r²SCAN gives an In atom (neighbours O at 2.08, 2.15, 2.18, 2.27 and 2.34 Å; H at 1.88 Å; nearest metal Ga at 2.97 Å; 1.88 Å from the defect) at interstitial H (charge -1; as H on metal; nearest metals In at 1.9 Å, In at 2.1 Å, In at 2.8 Å, In at 2.8 Å and Zn at 2.9 Å) in a-InGaZnO4 (low density, 4.75 g/cc) (remark: not checked against measurements; a learned potential made the glass; the structure isn't a minimum in HSE06; usually not the lowest form at this charge; without the cell's charged background, about 0.2 eV higher per unit of positive charge; with the core hole its sign may differ) an In 1s XPS binding energy shift (initial-state approximation) referenced to the mean of all In sites in the defect-free film of 0.20 eV and a defect-induced initial-state shift in the In 1s binding energy of the same atom of -0.32 eV. r²SCAN predicts that an In atom (bonded to 6 O; 2.90 Å from the defect) (the lower in shift of 2 such) at interstitial H (charge -1; as a hydroxyl; nearest metals In at 2.9 Å, In at 2.9 Å, In at 2.9 Å, In at 3.0 Å and In at 3.0 Å) in In2O3 (amorphous) (remark: not checked against measurements; a learned potential made the glass; it may ionize in a larger cell; metals trap two of the electrons, and in HSE06 such forms are almost never as stable as charge +1; includes a lasting rearrangement of the glass; without the cell's charged background, about 0.2 eV higher per unit of positive charge; with the core hole its sign may differ) has an In 1s XPS binding energy shift (initial-state approximation) referenced to the mean of all In sites in the defect-free film of 0.02 eV and a defect-induced initial-state shift in the In 1s binding energy of the same atom of 0.13 eV. r²SCAN gives an In atom (bonded to 5 O; to 6 O without the defect; 3.02 Å from the defect) at an O vacancy (charge 0; the missing O was bonded to 4 In; nearest metals In at 1.9 Å, In at 2.1 Å, In at 2.3 Å, In at 3.0 Å and Ga at 3.2 Å) in amorphous In-Ga oxide (In:Ga = 3:1) (remark: not checked against measurements; a learned potential made the glass; it may ionize in a larger cell; with the core hole its sign may differ) an In 1s XPS binding energy shift (initial-state approximation) referenced to the mean of all In sites in the defect-free film of -0.04 eV and a defect-induced initial-state shift in the In 1s binding energy of the same atom of 0.00 eV. r²SCAN gives an In atom (bonded to 5 O; 2.15 Å from the defect) at an O vacancy (charge +2; the missing O was bonded to 2 In, 1 Ga and 1 Zn; nearest metals In at 2.1 Å, Zn at 2.4 Å, Ga at 2.4 Å, In at 2.7 Å and In at 3.5 Å) in amorphous In-Ga-Zn oxide (In:Ga:Zn = 2:1:1) (remark: not checked against measurements; a learned potential made the glass; the structure isn't a minimum in HSE06; without the cell's charged background, about 0.2 eV higher per unit of positive charge; with the core hole its sign may differ) an In 1s XPS binding energy shift (initial-state approximation) referenced to the mean of all In sites in the defect-free film of 0.36 eV and a defect-induced initial-state shift in the In 1s binding energy of the same atom of 0.26 eV. r²SCAN gives an In atom (bonded to 5 O; to 6 O without the defect; 2.48 Å from the defect) at an O vacancy (charge +2; the missing O was bonded to 3 In and 1 Zn; nearest metals In at 2.4 Å, In at 2.5 Å, In at 2.6 Å, Zn at 2.8 Å and In at 3.5 Å) in In-Ga-Zn oxide (amorphous, 3:1:2 metal atomic ratio) (remark: not checked against measurements; a learned potential made the glass; without the cell's charged background, about 0.2 eV higher per unit of positive charge; with the core hole its sign may differ) an In 1s XPS binding energy shift (initial-state approximation) referenced to the mean of all In sites in the defect-free film of -0.03 eV and a defect-induced initial-state shift in the In 1s binding energy of the same atom of 0.36 eV. r²SCAN predicts that an In atom (bonded to 5 O; 3.62 Å from the defect) at interstitial H (charge +1; as a hydroxyl; nearest metals Zn at 2.3 Å, Ga at 2.4 Å, Ga at 2.7 Å, Zn at 2.9 Å and Zn at 3.1 Å) in In-Ga-Zn oxide (amorphous, 1:1:2 metal atomic ratio) (remark: not checked against measurements; a learned potential made the glass; includes a lasting rearrangement of the glass; without the cell's charged background, about 0.2 eV higher per unit of positive charge; with the core hole its sign may differ) has an In 1s XPS binding energy shift (initial-state approximation) referenced to the mean of all In sites in the defect-free film of 0.42 eV and a defect-induced initial-state shift in the In 1s binding energy of the same atom of -0.05 eV. r²SCAN predicts that an In atom (bonded to 6 O; 3.95 Å from the defect) at an O vacancy (charge +2; the missing O was bonded to 3 Ga; nearest metals Ga at 2.5 Å, Ga at 2.6 Å, Ga at 2.8 Å, Zn at 3.5 Å and Ga at 3.6 Å) in In-Ga-Zn oxide (amorphous, 1:2:1 metal atomic ratio) (remark: not checked against measurements; a learned potential made the glass; includes a lasting rearrangement of the glass; without the cell's charged background, about 0.2 eV higher per unit of positive charge; with the core hole its sign may differ) has an In 1s XPS binding energy shift (initial-state approximation) referenced to the mean of all In sites in the defect-free film of 0.04 eV and a defect-induced initial-state shift in the In 1s binding energy of the same atom of -0.07 eV. r²SCAN gives an In atom (bonded to 5 O and 1 H; to 6 O without the defect; 2.02 Å from the defect) at an O vacancy holding one H (charge -1; as H on metal; the missing O was bonded to 3 In and 1 Ga; nearest metals In at 2.0 Å, Ga at 2.1 Å, In at 2.2 Å, In at 2.4 Å and Ga at 3.2 Å) in amorphous In-Ga mixed oxide with a molar In-to-Ga ratio of 1:1 (remark: not checked against measurements; a learned potential made the glass; it may ionize in a larger cell; metals trap two of the electrons, and in HSE06 such forms are almost never as stable as charge +1; without the cell's charged background, about 0.2 eV higher per unit of positive charge; with the core hole its sign may differ) an In 1s XPS binding energy shift (initial-state approximation) referenced to the mean of all In sites in the defect-free film of 0.54 eV and a defect-induced initial-state shift in the In 1s binding energy of the same atom of 0.36 eV.